Task: estimate the MACE-MPA-0 (machine-learned potential) result for B2 IrAl [Pm-3m] (at 16 GPa).
Answer: volume per atom 12.9 Å3/atom

Task: estimate the MACE-MPA-0 (machine-learned potential) result for Co2CrGaO6 [R3].
Answer: volume per atom 9.7 Å3/atom